Computed values

Li₅YS₄(1 2 1) surface (space group Immm) by r²SCAN => surface energy 0.45 J/m²
Sc₃Hf₂Sb₃(0001) surface (space group P6₃/mcm) by r²SCAN => surface energy 1.30 J/m²
MgSnP₂(1 0 0) surface (space group I4̄2d) by r2SCAN+rVV10 => surface energy 0.98 J/m²
ScPd₅(101̄3) surface (space group P6/mmm) by r²SCAN (remark: perhaps lowered by a distortion) => surface energy 0.91 J/m²
Cu3Au-type Pd₃Sn(2 1 1) surface by r²SCAN => surface energy 1.48 J/m²
Zr₂Ni₂₁B₆(1 1 0) surface (space group Fm3̄m), nonmagnetic calculation by r²SCAN => surface energy 2.61 J/m²
W₃Cr(2 2 1) surface (space group Fm3̄m) by r²SCAN => surface energy 3.58 J/m²
ZrTa₃C₄(1 0 0) surface (space group Pm3̄m) by r²SCAN => surface energy 1.64 J/m²
Ti3Pd7 (space group C2/m), (20-1) surface by r²SCAN => surface energy 1.97 J/m²
Sc₅GeTe₄(0 0 1) surface (space group I4/m) by r2SCAN+rVV10 => surface energy 0.59 J/m²
Li₂HgHfF₈(1 0 0) surface (space group I4̄) by r²SCAN => surface energy 0.47 J/m²
Ni₇MnTa₁₆O₄₈(1 1 1̄) surface (space group C2/m) by r2SCAN+U => surface energy 1.47 J/m²
Sr₄Ca₁₁CrO₁₆(1 0 0) surface (space group I4/mmm) by r²SCAN (remark: may be polar) => surface energy 0.66 J/m²
Mg2ZnP2 (space group P3m1), (0001) surface by r2SCAN+rVV10 => surface energy 0.84 J/m²
Ni₅ZrO₄(BO₃)₂(1 2 0) surface (space group Pmc2₁) by r2SCAN+U => surface energy 1.03 J/m²
Mg₄HgCd₁₁Te₁₆(0 0 1) surface (space group I4̄2m) by r²SCAN => surface energy 0.64 J/m²